Calculated properties

adsorbate-free Ir(111), surface Ir atom (bonded to 9 Ir, and to O of the adsorbate; level with the adsorbate-free surface's top heavy atom) beside intact adsorbed H2O, θ = 0.98 nm⁻² / r²SCAN ΔSCF on r²SCAN+rVV10 geometries / Ir 4f7/2 binding energy (referenced to the Fermi level, calibrated to one measured line) 60.64 eV / Ir 4f7/2 binding energy shift relative to the substrate peak -0.17 eV / initial-state contribution to the Ir 4f7/2 core-level shift relative to the substrate peak -0.19 eV / final-state contribution to the Ir 4f7/2 core-level shift relative to the substrate peak 0.02 eV